MnSb4Se7 [C2/m], S_Se (next to 1 Mn and 3 Sb), 1 out of 21 | LDA (remark: not the ground state) | net spin magnetisation per cell: 15 μB | highest spin magnetic moment among all atomic sites: 4.552 μB
(001) Zn6Zr5Y surface [Immm], 14.1 Å thick film | r2SCAN | density of states within about 0.2 eV of the Fermi energy: 0.734 states/eV per atom
(110) strontium hexafluorotitanate surface [Fm-3m], 9.1 Å thick film | PBEsol | γ_surf: 0.5 J/m^2
Zr3O2, film with its surfaces parallel to the (10-11) planes, ≈12-Å-thick layer | r2SCAN | density of states within about 0.2 eV of the Fermi energy: 0.489 states/eV per atom
B2 PdMn [Pm-3m], Ag_Mn, 12.5% Ag substitution | PBEsol (remark: not the ground state) | density of states within about 0.4 eV of the Fermi energy: 0.522 states/eV per atom | spin polarisation in the vicinity of the Fermi level: -28.88 % | net spin magnetisation per cell: 30.86 μB | highest spin magnetic moment among all atomic sites: 4.020 μB
SnAlMn4C2 [P-6m2] | r2SCAN (remark: not the ground state; doubtful) | Hill shear modulus: 61.92 GPa | Young's modulus (Voigt–Reuss–Hill average): 155.0 GPa | c11: 193.5 GPa | c12: 49.00 GPa | c13: 64.66 GPa | c33: 191.4 GPa
TaW3Se6Te2 [P-6m2], neutral Te vacancy, 36-atom cell, from the pure elements | rev-vdW-DF2 (remark: doubtful: it includes the strain energy of another functional's geometry) | formation energy: 2.3 eV
AuCuCs2Cl6 [I4/mmm] | r2SCAN (remark: doubtful: two programs disagree under PBEsol) | power reflection coefficient at 589 nm: 9.569 % | 589 nm extinction coefficient: 0.643
BiGa4Sb3S8 [R-3m] | PBE0 (remark: doubtful: it includes the strain energy of another functional's geometry) | mixing energy relative to GaBiS2 and GaSbS2 in the R-3m structure: 1.256 meV/atom
Pd3Mo [R-3m] | PET-MAD-S 1.6 (machine-learned potential) | formation energy: 0.0 eV atom⁻¹
(110) AlAuTa2 surface [P4mm], 4.0 Å thick film | EAM (force field) | γ_surf: 1.4 J/m^2
(0001) Zn3Ti surface [P63/mmc], 8.5 Å thick film | MS0 | WF: 4.0 eV